{"formula": "AlN", "case": "nearest-neighbor Hf(Al)–Zr(Al) pair, charge -1, spin 1/2, about Cs symmetry, nucleus: Al with 4 N at 1.87 to 1.89 Å, 2.82 Å from the atom with the most spin, mean of 2 alike", "xc": "PBEsol on HSE06 geometries", "quadrupole coupling eQVzz/h of ²⁷Al [MHz]": -3.17, "net spin on the atom (in its Voronoi cell) [electrons]": 0.049}
{"formula": "alpha-Al2O3", "sg": "R-3c", "case": "C on O's site next to Ga on Al's site, charge 0, spin 1, about C1 symmetry, nucleus: Al with 5 O at 1.83 to 2.06 Å and 1 C at 2.08 Å, 2.08 Å from the atom with the most spin", "xc": "DD-PBE0 on HSE06 geometries", "quadrupole coupling eQVzz/h of ²⁷Al [MHz]": -4.34, "net spin on the atom (in its Voronoi cell) [electrons]": 0.059}
{"formula": "alpha-quartz SiO2", "case": "nearest-neighbor Al(Si)–Ga(Si) pair, charge -1, spin 1/2, about C1 symmetry, nucleus: Al with 4 O at 1.70 to 1.82 Å, part of the defect, 1.82 Å from the atom with the most spin", "xc": "r²SCAN on HSE06 geometries", "quadrupole coupling eQVzz/h of ²⁷Al [MHz]": 11.0, "net spin on the atom (in its Voronoi cell) [electrons]": -0.009}
{"formula": "hafnon (HfSiO4)", "case": "nearest-neighbor Al(Si)–H(i) pair, charge -1, spin 1/2, about C1 symmetry, nucleus: Al with 4 O at 1.73 to 1.75 Å and 1 H at 1.93 Å, part of the defect, 1.93 Å from the atom with the most spin", "xc": "HSE", "remark": "this charge is never the stable one", "quadrupole coupling eQVzz/h of ²⁷Al [MHz]": -9.01, "field-gradient asymmetry η": 0.27, "net spin on the atom (in its Voronoi cell) [electrons]": 0.003, "net s spin on the atom (in its PAW sphere) [electrons]": -0.003, "net p spin on the atom (in its PAW sphere) [electrons]": -0.001, "net d spin on the atom (in its PAW sphere) [electrons]": 0.005}